Simulation summary

crystal & system & method & highest occupied orbital energy (0.9 Å apart) [eV] & highest occupied orbital energy (1 Å apart) [eV] & highest occupied orbital energy (1.1 Å apart) [eV] & highest occupied orbital energy (1.2 Å apart) [eV] & highest occupied orbital energy (1.3 Å apart) [eV] & highest occupied orbital energy (1.4 Å apart) [eV] \\
\hline
neutral La atom interacting with a neutral Pb atom in vacuum & minimum-energy electronic state among those found & scalar-relativistic r²SCAN & -3.19 & -3.29 & -3.03 & -2.43 & -2.46 & -2.72 \\